clean NiAl(110) surface, Si atom (bonded to H and N, and to 2 Ni of the surface) of intact adsorbed SiH3(NEt2), surface coverage 1.08 nm⁻² by r2SCAN+rVV10 => r(Si-H) 1.49 angstrom, r(Si-N) 1.83 angstrom, Si(adsorbate)-Ni(surface) bond distance 2.26 angstrom, vertical distance above the highest heavy atom of the adsorbate-free surface 1.8 angstrom
H-terminated Si(100)-(2×1) (one H per dimer atom), surface Si atom (bonded to H and 2 Si, and to O of the adsorbate; level with the adsorbate-free surface's top heavy atom) beside reacted MoO2Cl2 (split into Cl2HMoO (with H from the slab, on Si) and O (on Si)), surface coverage 0.85 nm⁻² by r2SCAN+rVV10 (remark: other products may be lower) => r(Si-H) 1.49 angstrom, shortest Si–Si bond length 2.34 angstrom, largest bond length d(Si–Si) 2.35 angstrom, r(Si_surf–O_ads) 1.65 angstrom
bare monoclinic-phase ZrO2 (-111) substrate, Si atom (in H2ISi; bonded to 2 H and I, and to O of the surface) of reacted SiH2I2 (split into H2ISi (on O and Zr) and I (on Zr)), surface coverage 0.75 nm⁻² by r2SCAN+rVV10 (remark: other products may be lower) => r(Si-H) 1.48 angstrom, r(Si-I) 2.51 angstrom, Si(adsorbate)-O(surface) bond distance 1.62 angstrom, vertical distance above the highest heavy atom of the adsorbate-free surface 1.7 angstrom
bare cubic TaN(100), distorted, Si atom (in C6H15NSi; bonded to H and N, and to N and 3 Ta of the surface) of reacted SiH3(NiPr2) (split into C6H16NSi (on N and Ta) and H (on Ta)), coverage 0.65 per nm² by r2SCAN+rVV10 (remark: the thin slab distorts; the surface is metastable, as it has a lower form; other products may be lower) => r(Si-H) 1.48 angstrom, r(Si-N) 1.90 angstrom, Si(adsorbate)-N(surface) bond distance 1.72 angstrom, minimum Si–Ta bond distance to the substrate 2.57 angstrom, d_max(Si–Ta_surf) 2.87 angstrom, vertical distance above the highest heavy atom of the adsorbate-free surface 1.5 angstrom
clean RuAl(110) surface, Si atom (bonded to 2 H and 2 I) of intact adsorbed SiH2I2, surface coverage 1.00 nm⁻² by r2SCAN+rVV10 (remark: at best metastable, as a reacted form is lower) => r(Si-H) 1.48 angstrom, r(Si-I) 2.48 angstrom, vertical distance above the highest heavy atom of the adsorbate-free surface 3.7 angstrom
bare Ru(0001), Si atom (in SiH; bonded to H, and to 3 Ru of the surface) of the adsorbed product of the step SiH3* → SiH2* + H* (earlier: SiH4 dissociates at its bond to H), coverage 0.99 per nm² by r2SCAN+rVV10 (remark: the product may have lower forms) => r(Si-H) 1.49 angstrom, minimum Si–Ru bond distance to the substrate 2.34 angstrom, d_max(Si–Ru_surf) 2.35 angstrom, vertical distance above the highest heavy atom of the adsorbate-free surface 1.8 angstrom
clean MgO(100) surface, Si atom (bonded to 2 H and 2 Cl, and to O of the surface) of intact adsorbed SiH2Cl2, surface coverage 0.71 nm⁻² by r2SCAN+rVV10 (remark: a bond of the surface opens) => r(Si-H) 1.48 angstrom, r(Si-Cl) 2.31 angstrom, Si(adsorbate)-O(surface) bond distance 1.68 angstrom, vertical distance above the highest heavy atom of the adsorbate-free surface 2.2 angstrom
Ir(111) with a quarter monolayer of O adsorbed at fcc hollows in a (2×2) pattern, Si atom (in H4NSi3; bonded to H and N, and to 2 Ir of the surface) of reacted trisilylamine (split into H4NSi3 (on Ir and O) and 5 × H (on Ir)), surface coverage 0.98 nm⁻² by r2SCAN+rVV10 (remark: other products may be lower) => r(Si-H) 1.48 angstrom, r(Si-N) 1.79 angstrom, minimum Si–Ir bond distance to the substrate 2.34 angstrom, d_max(Si–Ir_surf) 2.35 angstrom, vertical distance above the highest heavy atom of the adsorbate-free surface 0.7 angstrom
bare, unpassivated (001) surface of the C54 polymorph of TiSi2, surface Si atom (bonded to H, 2 Si and 4 Ti; level with the adsorbate-free surface's top heavy atom) beside reacted GeH4 (split into GeH3 (on Si and Ti) and H (on Si and Ti)), surface coverage 0.64 nm⁻² by r2SCAN+rVV10 (remark: the thin slab distorts; the surface is metastable, as it has a lower form; other products may be lower) => r(Si-H) 1.66 angstrom, shortest Si–Si bond length 2.52 angstrom, largest bond length d(Si–Si) 2.59 angstrom, minimum Si–Ti bond length 2.61 angstrom, maximum Si–Ti bond length 2.97 angstrom
Al(111) (clean surface), Si atom (bonded to 2 H and 2 Cl, and to Al of the surface) of intact adsorbed SiH2Cl2, surface coverage 0.91 nm⁻² by r2SCAN+rVV10 (remark: partly dissociated, with a bond stretched by over 18%; at best metastable, as a reacted form is lower) => r(Si-H) 1.49 angstrom, r(Si-Cl) 2.45 angstrom, Si(adsorbate)-Al(surface) bond distance 2.52 angstrom, vertical distance above the highest heavy atom of the adsorbate-free surface 2.5 angstrom
pristine (010) facet of Pnma NiSi (smallest lattice constant b), surface Si atom (bonded to H, 4 Ni and Si; 0.1 Å above the adsorbate-free surface's top heavy atom; one of 2 alike) beside reacted AsH3 (split into AsH (on Ni and Si) and 2 × H (on Si)), surface coverage 0.89 nm⁻² by r2SCAN+rVV10 (remark: the thin slab distorts; the surface is metastable, as it has a lower form; other products may be lower) => r(Si-H) 1.50 angstrom, minimum Si–Ni bond length 2.27 angstrom, maximum Si–Ni bond length 2.44 angstrom, bond length d(Si-Si) 2.47 angstrom
Mo(110), with half a layer of O in threefold hollows (2×1), Si atom (in Cl2HSi; bonded to H and 2 Cl, and to O of the surface) of reacted SiHCl3 (split into Cl2HSi (on O) and Cl (on Mo)), coverage 0.89 per nm² by r2SCAN+rVV10 (remark: other products may be lower) => r(Si-H) 1.46 angstrom, minimum Si–Cl bond length 2.03 angstrom, maximum Si–Cl bond length 2.04 angstrom, Si(adsorbate)-O(surface) bond distance 1.65 angstrom, vertical distance above the highest heavy atom of the adsorbate-free surface 1.9 angstrom